First-principles data

When TiSiC2 (P-4m2) is calculated with PET-MAD-S 1.6 (machine-learned potential), the VRH shear modulus G is 81.06 GPa, the VRH Young's modulus is 212.8 GPa, the elastic modulus C11 is 356.7 GPa, the elastic modulus C12 is 71.13 GPa, the elastic modulus C13 is 142.3 GPa and the elastic modulus C33 is 275.6 GPa.
We ran PET-MAD-S 1.6+D3(BJ) (machine-learned potential) on ordered Sb2STe1.5Se0.5 (Pm) and found that its VRH shear modulus G is 17.03 GPa, its VRH Young's modulus is 42.00 GPa, its highest Γ-point phonon frequency of the simulation cell is 218.4 1/cm, its alloy formation enthalpy from the R-3m parent compounds Sb2STe2 and Sb2SSe2 is 1.865 meV atom⁻¹ and its Poisson's ratio (Voigt–Reuss–Hill average) is 0.233.
When Mn3Si (Pm-3m) is calculated with HISS (remark: doubtful), the VRH shear modulus G is 49.56 GPa, the VRH Young's modulus is 115.3 GPa, the elastic modulus C11 is 115.0 GPa, the elastic modulus C12 is 28.21 GPa, the elastic modulus C44 is 54.15 GPa and the Poisson's ratio (Voigt–Reuss–Hill average) is 0.164.
We ran PET-OMAD-S (machine-learned potential) on SrZn2GaGe (I4mm) and found that its VRH shear modulus G is 37.61 GPa, its VRH Young's modulus is 92.90 GPa, its elastic modulus C11 is 105.5 GPa, its elastic modulus C12 is 26.07 GPa, its elastic modulus C13 is 39.78 GPa and its elastic modulus C33 is 104.8 GPa.
When Fr2TlScCl6 (Fm-3m) is calculated with PET-MAD-S 1.6+D3(BJ) (machine-learned potential), the VRH shear modulus G is 7.47 GPa, the VRH Young's modulus is 20.15 GPa, the elastic modulus C11 is 51.94 GPa, the elastic modulus C12 is 7.45 GPa, the elastic modulus C44 is 2.82 GPa and the Poisson's ratio (Voigt–Reuss–Hill average) is 0.349.
We ran rVV10 on ordered InTe0.5Se0.25S0.25 (R3m) and found that its VRH shear modulus G is 13.27 GPa, its VRH Young's modulus is 34.30 GPa, its elastic modulus C11 is 55.00 GPa, its elastic modulus C12 is 19.32 GPa, its elastic modulus C13 is 17.19 GPa and its elastic modulus C33 is 36.04 GPa.
When Na3TaS4 (P-43m) is calculated with PBEsol, the VRH shear modulus G is 3.96 GPa, the VRH Young's modulus is 10.35 GPa, the elastic modulus C11 is 22.26 GPa, the elastic modulus C12 is 2.36 GPa and the elastic modulus C44 is 1.89 GPa.
When ZnAl2SnO6 (P-3m1) is calculated with MACE-MPA-0+D3(BJ) (machine-learned potential), the VRH shear modulus G is 62.41 GPa, the VRH Young's modulus is 161.3 GPa, the elastic modulus C11 is 282.9 GPa, the elastic modulus C12 is 125.7 GPa, the elastic modulus C13 is 77.21 GPa and the elastic modulus C33 is 137.7 GPa.
When CdHg2Zn3Te6 (P3m1) is calculated with PBEsol, the VRH shear modulus G is 17.43 GPa, the VRH Young's modulus is 46.29 GPa, the elastic modulus C11 is 70.40 GPa, the elastic modulus C12 is 32.10 GPa, the elastic modulus C13 is 29.53 GPa and the elastic modulus C33 is 81.61 GPa.
We ran PET-OMat-S+D3(BJ) (machine-learned potential) on InAl6Sb7 (R3m) and found that its VRH shear modulus G is 26.04 GPa, its VRH Young's modulus is 66.94 GPa, its elastic modulus C11 is 91.40 GPa, its elastic modulus C12 is 35.01 GPa, its elastic modulus C13 is 28.83 GPa and its elastic modulus C33 is 99.89 GPa.
We ran PET-OMAD-S (machine-learned potential) on Mg4GeSe5 (I4/m) and found that its VRH shear modulus G is 39.25 GPa, its VRH Young's modulus is 97.10 GPa, its highest Γ-point phonon frequency of the simulation cell is 227.6 1/cm, its Poisson's ratio (Voigt–Reuss–Hill average) is 0.237, its aggregate compressional wave velocity VP is 4.995 km/s and its vt (polycrystal) is 2.933 km/s.
We ran PET-OMat-S (machine-learned potential) on Ni4SiAs3 (P-6m2) and found that its VRH shear modulus G is 44.04 GPa, its VRH Young's modulus is 119.7 GPa, its elastic modulus C11 is 187.1 GPa, its elastic modulus C12 is 133.9 GPa, its elastic modulus C13 is 107.3 GPa and its elastic modulus C33 is 204.8 GPa.